Calculated properties

Q: What does r2SCAN give for W2Co (Fm-3m, no. 225)?
A: The DOS near E_F (about ±0.2 eV) is 1.361 states/eV per atom, the average v_F is 3.638 10⁵ m/s, the orientationally averaged unscreened plasma frequency is 6.419 eV and the directionally averaged resistivity–mean free path product is 6.131 10⁻¹⁶ Ω m².

Q: What does PBE give for RuLaC (P4/nmm, no. 129)?
A: The DOS near E_F (about ±0.2 eV) is 0.913 states/eV per atom.

Q: What does PBEsol give for cubic Laves phase LaAl2 (Fd-3m)?
A: The DOS near E_F (about ±0.2 eV) is 0.641 states/eV per atom, the orientationally averaged unscreened plasma frequency is 3.726 eV and the directionally averaged resistivity–mean free path product is 15.72 10⁻¹⁶ Ω m².

Task: estimate the LDA result for TiHfSi (F-43m, no. 216).
Answer: DOS near E_F (about ±0.2 eV) 1.889 states/eV per atom, average v_F 1.999 10⁵ m/s, spin polarization near E_F 8.24 % and largest on-site spin moment 0.546 μB

Q: What does r2SCAN give for Zr4CN3 (Pm-3m, no. 221)?
A: The DOS near E_F (about ±0.2 eV) is 0.286 states/eV per atom.

In experiments on Rb (Im-3m), the plasma energy is 3.65 eV (from optical plasma edge, core polarisation neglected).
Q: What does r2SCAN give for Rb (Im-3m)?
A: The DOS near E_F (about ±0.2 eV) is 0.826 states/eV per atom, the average v_F is 8.178 10⁵ m/s, the orientationally averaged unscreened plasma frequency is 3.826 eV and the directionally averaged resistivity–mean free path product is 26.38 10⁻¹⁶ Ω m².

Q: What does optB88-vdW give for Heusler Ga2IrLi (under 6 GPa)?
A: The DOS near E_F (about ±0.2 eV) is 0.374 states/eV per atom and the average v_F is 8.363 10⁵ m/s.

Task: estimate the r2SCAN result for NiAs-type PtSn (P63/mmc) (-3.6% biaxial strain in the (0001) plane).
Answer: DOS near E_F (about ±0.2 eV) 0.397 states/eV per atom, average v_F 8.665 10⁵ m/s, orientationally averaged unscreened plasma frequency 7.331 eV, ħω_p,ab 7.856 eV, bare c-axis plasma frequency ω_p,c 6.149 eV and directionally averaged resistivity–mean free path product 10.26 10⁻¹⁶ Ω m²

Q: What does optB88-vdW give for rock-salt zirconium carbide?
A: The DOS near E_F (about ±0.2 eV) is 0.151 states/eV per atom and the average v_F is 5.606 10⁵ m/s.

Q: What does r2SCAN give for Nb2CSn MAX phase?
A: The DOS near E_F (about ±0.2 eV) is 0.401 states/eV per atom.

Q: What does PBE give for CsCl-type MoTa?
A: The DOS near E_F (about ±0.2 eV) is 0.638 states/eV per atom, the average v_F is 7.461 10⁵ m/s, the orientationally averaged unscreened plasma frequency is 7.856 eV and the directionally averaged resistivity–mean free path product is 6.948 10⁻¹⁶ Ω m².

Task: estimate the optB86b-vdW result for hcp silver (P63/mmc, no. 194) (initially HCP).
Answer: DOS near E_F (about ±0.2 eV) 0.288 states/eV per atom

Q: What does r2SCAN give for B2 ScAg (Pm-3m)?
A: The DOS near E_F (about ±0.2 eV) is 0.712 states/eV per atom, the average v_F is 5.254 10⁵ m/s, the orientationally averaged unscreened plasma frequency is 5.372 eV and the directionally averaged resistivity–mean free path product is 9.935 10⁻¹⁶ Ω m².

Q: What does PBE give for Li3Au (Fm-3m) (+1.5% uniaxial strain along [001])?
A: The DOS near E_F (about ±0.2 eV) is 0.329 states/eV per atom, the average v_F is 7.368 10⁵ m/s, the strain energy is 0.040 meV per atom and the σ_uniaxial (tensile > 0) is 0.147 GPa.

Task: estimate the PBE result for yttrium nickel borocarbide (I4/mmm, no. 139) (-2% equibiaxial strain in (001)).
Answer: DOS near E_F (about ±0.2 eV) 0.498 states/eV per atom, strain energy 8.286 meV per atom and mean in-plane stress σ_∥ (positive = tensile) -6.490 GPa

Task: estimate the RPBE result for AlB2-type zirconium diboride (P6/mmm, no. 191) (under 10 GPa).
Answer: DOS near E_F (about ±0.2 eV) 0.097 states/eV per atom, orientationally averaged unscreened plasma frequency 4.507 eV, ħω_p,ab 4.566 eV, directionally averaged resistivity–mean free path product 22.34 10⁻¹⁶ Ω m², bulk resistivity × MFP, basal plane 21.84 10⁻¹⁶ Ω m² and c-axis resistivity–mean free path product 23.40 10⁻¹⁶ Ω m²

Q: What does r2SCAN give for B2 MgAu (Pm-3m)?
A: The DOS near E_F (about ±0.2 eV) is 0.259 states/eV per atom, the average v_F is 13.65 10⁵ m/s, the orientationally averaged unscreened plasma frequency is 8.968 eV and the directionally averaged resistivity–mean free path product is 8.900 10⁻¹⁶ Ω m².

Task: estimate the PBEsol result for CuAgSb2 (P-3m1, no. 164).
Answer: DOS near E_F (about ±0.2 eV) 0.427 states/eV per atom, average v_F 7.690 10⁵ m/s, orientationally averaged unscreened plasma frequency 7.093 eV, ħω_p,ab 7.328 eV, bare c-axis plasma frequency ω_p,c 6.600 eV and directionally averaged resistivity–mean free path product 9.846 10⁻¹⁶ Ω m²

Task: estimate the r2SCAN+SOC result for Ga2CuIr (P4/mmm, no. 123).
Answer: DOS near E_F (about ±0.2 eV) 0.346 states/eV per atom and average v_F 4.661 10⁵ m/s

Q: What does LDA give for A15 Nb3Sb (under 6 GPa) (remark: doubtful)?
A: The DOS near E_F (about ±0.2 eV) is 0.457 states/eV per atom.

Q: What does LDA give for alpha-lanthanum dicarbide (+2.4% (001) biaxial strain, out-of-plane dimension fixed)?
A: The DOS near E_F (about ±0.2 eV) is 0.343 states/eV per atom, the average v_F is 7.261 10⁵ m/s, the strain energy is 11.66 meV per atom and the mean in-plane stress σ_∥ (positive = tensile) is 5.308 GPa.

Q: What does r2SCAN give for D022 TiAl3 (I4/mmm) (+1.6% uniaxial strain along [001])?
A: The DOS near E_F (about ±0.2 eV) is 0.385 states/eV per atom, the average v_F is 5.235 10⁵ m/s, the orientationally averaged unscreened plasma frequency is 4.461 eV, the ħω_p,ab is 4.625 eV, the bare c-axis plasma frequency ω_p,c is 4.116 eV and the directionally averaged resistivity–mean free path product is 14.55 10⁻¹⁶ Ω m².

Task: estimate the LDA result for antiperovskite InNi3N.
Answer: DOS near E_F (about ±0.2 eV) 0.342 states/eV per atom

Q: What does r2SCAN give for perovskite AlTi3C?
A: The DOS near E_F (about ±0.2 eV) is 0.565 states/eV per atom.

Task: estimate the PBEsol result for HfTaNb2N4 (P-6m2).
Answer: DOS near E_F (about ±0.2 eV) 0.183 states/eV per atom, Hill-averaged shear modulus G_H 202.4 GPa, Young's modulus E in the Hill approximation 503.8 GPa, C11 612.6 GPa, C12 203.2 GPa and C13 168.1 GPa

In experiments on unstrained Ta (Im-3m), the plasma energy is 6.2 eV.
Task: estimate the PBE result for body-centered cubic tantalum (-0.75% equibiaxial strain in (001)).
Answer: DOS near E_F (about ±0.2 eV) 1.345 states/eV per atom, average v_F 5.899 10⁵ m/s, orientationally averaged unscreened plasma frequency 8.780 eV, ħω_p,ab 8.841 eV, bare c-axis plasma frequency ω_p,c 8.656 eV and directionally averaged resistivity–mean free path product 4.257 10⁻¹⁶ Ω m²

Q: What does PBEsol give for Al5Nb3 (P4/mmm, no. 123)?
A: The DOS near E_F (about ±0.2 eV) is 0.493 states/eV per atom, the Hill-averaged shear modulus G_H is 61.25 GPa, the Young's modulus E in the Hill approximation is 160.5 GPa, the C11 is 182.8 GPa, the C12 is 154.9 GPa and the C13 is 99.90 GPa.

Q: What does LDA give for Al2PtLi (Fm-3m, no. 225)?
A: The DOS near E_F (about ±0.2 eV) is 0.236 states/eV per atom and the average v_F is 10.08 10⁵ m/s.

Q: What does LDA give for NiAs-type SnIr (-0.8% equibiaxial strain in (0001))?
A: The DOS near E_F (about ±0.2 eV) is 0.378 states/eV per atom and the average v_F is 8.189 10⁵ m/s.

Q: What does LDA give for niobium phosphide (P-6m2, no. 187)?
A: The DOS near E_F (about ±0.2 eV) is 0.265 states/eV per atom and the average v_F is 3.217 10⁵ m/s.

Task: estimate the PBE result for lutetium (P63/mmc, no. 194) (+1% equibiaxial strain in (0001)).
Answer: DOS near E_F (about ±0.2 eV) 1.716 states/eV per atom, average v_F 2.947 10⁵ m/s, strain energy 1.848 meV per atom and mean in-plane stress σ_∥ (positive = tensile) 1.031 GPa

Q: What does PBE give for Cd4Sr (I4/mmm, no. 139)?
A: The DOS near E_F (about ±0.2 eV) is 0.521 states/eV per atom.